First-principles data

* C17H13NO4 [P21]: r2SCAN + SOC valence-band spin splitting Δ_v 0.00 meV, energy separation of the spin-split conduction bands 0.00 meV